First-principles data

With r2SCAN+SOC, we obtain for hexagonal YPd2Al3 intermetallic (space group P6/mmm, #191) a DOS near EF (about ±0.2 eV) of 0.370 states/eV per atom.
With rVV10, we obtain for trigonal SnZrS2Te2 (space group P3m1, #156) a DOS near EF (about ±0.2 eV) of 0.281 states/eV per atom, a Voigt–Reuss–Hill shear modulus of 11.59 GPa, an isotropic Young's modulus in the Voigt–Reuss–Hill (VRH) scheme of 31.00 GPa, a C11 of 69.75 GPa, a C12 of 36.58 GPa and a C13 of 20.63 GPa.
Calculations on orthorhombic MoPt5 intermetallic (space group Cmmm, #65) with r2SCAN-L yield a DOS near EF (about ±0.2 eV) of 1.112 states/eV per atom.
With optB88-vdW, we obtain for hexagonal Mo4GeC2Sb (space group P-6m2, #187) a DOS near EF (about ±0.2 eV) of 0.590 states/eV per atom.
Calculations on hexagonal TaCu intermetallic (space group P-6m2, #187) (on the lattice of TaAl) with vdW-DF yield a DOS near EF (about ±0.2 eV) of 0.757 states/eV per atom and a mean Fermi speed of 3.949 10⁵ m/s.
Calculations on MoAg2Cu (space group I4/mmm) (on the lattice of MoRh2Cu) with DFT (PBEsol) yield a DOS near EF (about ±0.2 eV) of 0.874 states/eV per atom, a mean Fermi speed of 2.466 10⁵ m/s, an orientationally averaged unscreened plasma frequency of 3.504 eV, an in-plane Drude plasma frequency of 3.591 eV, an intraband plasma frequency ωp (E ∥ c) of 3.322 eV and a (ρλ)_avg over directions of 12.25 10⁻¹⁶ Ω m².
With DFT (r2SCAN), we obtain for hexagonal TiNbAlN (titanium niobium aluminum nitride) (space group P-6m2, #187) a DOS near EF (about ±0.2 eV) of 0.422 states/eV per atom.
Calculations on tetragonal PdNiSi (palladium nickel silicide) (space group P4_2/mmc, #131) with DFT (PBEsol) yield a DOS near EF (about ±0.2 eV) of 0.420 states/eV per atom, a Voigt–Reuss–Hill shear modulus of 56.75 GPa, an isotropic Young's modulus in the Voigt–Reuss–Hill (VRH) scheme of 154.3 GPa, a C11 of 241.0 GPa, a C12 of 162.8 GPa and a C13 of 149.8 GPa.
Calculations on rhombohedral VPbO2 (vanadium lead oxide) (space group R-3m, #166) (+1% uniaxial strain along [1-100]) with DFT (LDA) yield a DOS near EF (about ±0.2 eV) of 0.965 states/eV per atom, a mean Fermi speed of 2.172 10⁵ m/s, a spin polarisation in the vicinity of the Fermi level of 89.74 % and a largest atomic spin magnetic moment of 1.652 μB.
With DFT (PBEsol), we obtain for cubic ZrRh2 intermetallic (space group Fd-3m, #227) (on the lattice of ZrCo2) a DOS near EF (about ±0.2 eV) of 0.845 states/eV per atom.
Calculations on TaWN (space group P31m) with DFT (PBEsol) yield a DOS near EF (about ±0.2 eV) of 0.506 states/eV per atom, a Voigt–Reuss–Hill shear modulus of 145.5 GPa, an isotropic Young's modulus in the Voigt–Reuss–Hill (VRH) scheme of 379.9 GPa, a C11 of 500.4 GPa, a C12 of 205.1 GPa and a C13 of 265.9 GPa.
Calculations on hexagonal VNbCN (space group P-6m2, #187) with hybrid DFT (HSE06) yield a DOS near EF (about ±0.2 eV) of 0.298 states/eV per atom, a spin polarisation in the vicinity of the Fermi level of 3.25 % and a largest atomic spin magnetic moment of 1.148 μB.
Calculations on orthorhombic In2Ga3AsBi4 (space group Imm2, #44) (on the lattice of In2Ga3AsSb4) with DFT (LDA) yield a DOS near EF (about ±0.2 eV) of 0.090 states/eV per atom.
With HSE03, we obtain for tetragonal Mg2LaAg2 intermetallic (space group I4/mmm, #139) a DOS near EF (about ±0.2 eV) of 0.640 states/eV per atom.
Calculations on Pd2Cu2InSn (space group I4mm) (+1.6% biaxial strain in the (110) plane, other dimensions held) with hybrid DFT (HSE06) yield a DOS near EF (about ±0.2 eV) of 0.298 states/eV per atom, a strain energy Es of 6.699 meV/atom and an average in-plane normal stress (+ tensile, − compressive) of 3.739 GPa.
With vdW-DF3-opt2, we obtain for tetragonal YPd5Te (yttrium palladium telluride) (space group P4/mmm, #123) a DOS near EF (about ±0.2 eV) of 0.419 states/eV per atom.